| Formula | Space group | System | Functional | Remark | Result |
|---|---|---|---|---|---|
| Ba2BiTaO6 | P4/mmm | on the lattice of Sr2BiTaO6 | PBE | doubtful | electronic DOS in a window of about ±0.2 eV centered on the Fermi energy 0.102 states/eV per atom |
| tetragonal Li$_2$PbPAs | P4mm, No. 99 | - | PBE | - | electronic DOS in a window of about ±0.2 eV centered on the Fermi energy 0.409 states/eV per atom |
| tetragonal TaNbC$_2$ | P4/mmm, No. 123 | - | WC | - | electronic DOS in a window of about ±0.2 eV centered on the Fermi energy 0.332 states/eV per atom; average electron speed at the Fermi level 8.652 10⁵ m/s |
| monoclinic BaCaGa$_2$Bi$_2$ | P2/m, No. 10 | uniaxially strained by +1.2% along [100] | PBEsol | - | electronic DOS in a window of about ±0.2 eV centered on the Fermi energy 0.363 states/eV per atom; elastic strain energy 0.458 meV/atom; uniaxial stress (tension positive) 0.445 GPa |
| orthorhombic SnHgSeTe | Pmm2, No. 25 | uniaxially strained by -1% along [001] | PBEsol | - | electronic DOS in a window of about ±0.2 eV centered on the Fermi energy 0.225 states/eV per atom; average electron speed at the Fermi level 6.993 10⁵ m/s; elastic strain energy 0.219 meV/atom; uniaxial stress (tension positive) -0.310 GPa |
| trigonal HfTiMoN$_3$ | P3m1, No. 156 | - | r²SCAN | - | electronic DOS in a window of about ±0.2 eV centered on the Fermi energy 0.508 states/eV per atom |
| hexagonal CuSn$_4$As$_3$ | P$\bar{6}$m2, No. 187 | - | PBE+D3 | - | electronic DOS in a window of about ±0.2 eV centered on the Fermi energy 0.476 states/eV per atom |
| orthorhombic SnPbGe$_2$ | Pmn2$_1$, No. 31 | -3% biaxial strain parallel to (001), zero out-of-plane strain | PBE | - | electronic DOS in a window of about ±0.2 eV centered on the Fermi energy 0.101 states/eV per atom; elastic strain energy 16.63 meV/atom; average in-plane normal stress (+ tensile, − compressive) -3.020 GPa |
| trigonal ZrVS$_4$ | P$\bar{3}$m1, No. 164 | - | r²SCAN | doubtful | electronic DOS in a window of about ±0.2 eV centered on the Fermi energy 0.262 states/eV per atom; spin polarization around the Fermi energy 85.47 % |
| monoclinic Ir$_2$PdNiSi$_4$ | Pm, No. 6 | under +4.5% shear between [100] and [010] | PBE | - | electronic DOS in a window of about ±0.2 eV centered on the Fermi energy 0.264 states/eV per atom; elastic strain energy 7.615 meV/atom; shearing stress (τ) 3.780 GPa |
| CdI2-type PtSe$_2$ | - | under +1.5% shear between [1$\bar{1}$00] and [0001] | rev-vdW-DF2 | - | electronic DOS in a window of about ±0.2 eV centered on the Fermi energy 0.204 states/eV per atom; elastic strain energy 0.404 meV/atom; shearing stress (τ) 0.395 GPa |
| monoclinic PtNi$_3$Si$_4$ | Pm, No. 6 | (001) plane strained biaxially by -0.75% | AM05 | - | electronic DOS in a window of about ±0.2 eV centered on the Fermi energy 0.290 states/eV per atom |
| orthorhombic Fe$_4$STe$_3$ | Amm2, No. 38 | - | PBE+D3(BJ) | - | electronic DOS in a window of about ±0.2 eV centered on the Fermi energy 0.708 states/eV per atom; spin polarization around the Fermi energy 11.92 %; largest local spin magnetic moment μ$_{spin}$ 1.920 μB; energy per atom referenced to the Pmm2 structure 4.63 meV/atom |
| monoclinic Pb$_2$BiPS$_6$ | C2/m, No. 12 | - | PBE | doubtful | electronic DOS in a window of about ±0.2 eV centered on the Fermi energy 0.233 states/eV per atom |
| monoclinic Ru$_2$NbCN$_2$ | Pm, No. 6 | - | rVV10 | - | electronic DOS in a window of about ±0.2 eV centered on the Fermi energy 0.746 states/eV per atom |
| tetragonal HfTaO$_4$ | P$\bar{4}$m2, No. 115 | - | r2SCAN+rVV10 | - | electronic DOS in a window of about ±0.2 eV centered on the Fermi energy 0.693 states/eV per atom |
| rhombohedral NiAuAgPb | R$\bar{3}$m, No. 166 | pressure: 5 GPa | r²SCAN | - | electronic DOS in a window of about ±0.2 eV centered on the Fermi energy 0.408 states/eV per atom |
| ReSSe | P-3m1 | on the lattice of WSSe | PBE | - | electronic DOS in a window of about ±0.2 eV centered on the Fermi energy 0.701 states/eV per atom |
| cubic NaMoSe$_3$ | Pm$\bar{3}$m, No. 221 | - | PBE | - | electronic DOS in a window of about ±0.2 eV centered on the Fermi energy 0.711 states/eV per atom |
| tetragonal TiCo | P4/nmm, No. 129 | - | LDA | - | electronic DOS in a window of about ±0.2 eV centered on the Fermi energy 1.126 states/eV per atom; average electron speed at the Fermi level 2.757 10⁵ m/s |
| tetragonal LuNi$_2$B$_2$C | I4/mmm, No. 139 | - | WC | - | electronic DOS in a window of about ±0.2 eV centered on the Fermi energy 0.508 states/eV per atom |
| monoclinic HfTi$_2$ | C2/m, No. 12 | uniaxial strain ∥ [001]: +2.4%, transverse dimensions constant | r²SCAN | - | electronic DOS in a window of about ±0.2 eV centered on the Fermi energy 0.941 states/eV per atom; elastic strain energy 5.860 meV/atom; uniaxial stress (tension positive) 4.111 GPa |
| tetragonal RbCuScN$_2$ | P$\bar{4}$m2, No. 115 | - | PBE | - | electronic DOS in a window of about ±0.2 eV centered on the Fermi energy 0.530 states/eV per atom; spin polarization around the Fermi energy 21.83 %; largest local spin magnetic moment μ$_{spin}$ 0.227 μB |
| tetragonal Mn$_6$In$_2$CN | P4/mmm, No. 123 | (001) plane strained biaxially by -0.5% | PBEsol | - | electronic DOS in a window of about ±0.2 eV centered on the Fermi energy 0.798 states/eV per atom; spin polarization around the Fermi energy -28.77 %; largest local spin magnetic moment μ$_{spin}$ 1.226 μB; elastic strain energy 1.019 meV/atom; average in-plane normal stress (+ tensile, − compressive) -2.508 GPa |